We ran DFT-LDA on In2AlSb3 (P3m1) and found that its shear modulus (Hill average) is 25.49 GPa, its Young's modulus (Hill average) is 65.30 GPa, its elastic constant C11 is 87.94 GPa, its elastic constant C12 is 32.65 GPa and its elastic constant C13 is 27.78 GPa.
We ran EAM (force field) on Mg (Fm-3m) and found that its shear modulus (Hill average) is 14.75 GPa, its Young's modulus (Hill average) is 38.73 GPa, its elastic constant C11 is 44.49 GPa, its elastic constant C12 is 29.47 GPa, its elastic constant C44 is 23.12 GPa and its Poisson's ratio (Hill average) is 0.313. In experiments on Mg (P63/mmc), the Poisson's ratio is 0.28 (polycrystal, 293 K). In experiments on Mg (hexagonal, P63/mmc), the shear modulus is 17.7 GPa and the Young's modulus is 44.7 GPa (298 K).